Compound	Case	Method	Calculated band gap [eV]
Hg2ZnTe3	thin film exposing the (010) face, around 13 Å thick, {110} surface in the parent cubic setting	HSE06@PBE	1.4